Computed values

Crystal	Symmetry	Case	Functional	Result
BaSrCuGe	R3m	-	PET-OMAD-S (machine-learned potential)	ΔHf -0.38 eV per atom
LaAuAs	P3m1	(11-20) surface, 6.6 Å film	PBEsol	electron work function 3.65 eV